Calculated properties

DFT-r2SCAN run on Zr5Hg (P4/mmm), on the lattice of Zr5Zn (remark: without LO-TO splitting) finished: highest phonon wavenumber at q = 0 (without LO–TO splitting) = 208 cm^-1
DFT-r2SCAN run on In3NPAs (P3m1), at p = 1 GPa finished: length of lattice vector a = 3.985 Å, lattice parameter c = 9.904 Å, density ρ = 5.660 g/cm³, ⟨dNN⟩ = 2.368 Å, shortest As–neighbor distance in the first coordination shell = 2.554 Å, largest As–ligand distance in the first coordination shell = 2.605 Å
rVV10 run on tungsten molybdenum selenide (W3MoSe8) (P-6m2) finished: lowest zone-center optical phonon frequency (negative if imaginary) = 14.62 cm^-1
DFT-PBEsol run on AgZn2BO4 (I-42m) (remark: without LO-TO splitting) finished: highest phonon wavenumber at q = 0 (without LO–TO splitting) = 871 cm^-1
DFT-r2SCAN run on SrCd2PbTeSe3 (Pm) finished: hole eff. mass (directional harmonic avg.) = 0.577 mₑ
LMBJ run on Al2SeS (Cm) finished: hole eff. mass (directional harmonic avg.) = 0.607 mₑ
DFT-HSE06 run on intermetallic Ir2InPb (P4/mmm) finished: formation energy per atom = 0.1 eV per atom
MACE-MPA-0 (machine-learned potential) run on BaLaHf2O6 (P4/mmm) finished: formation energy per atom = -3.5 eV per atom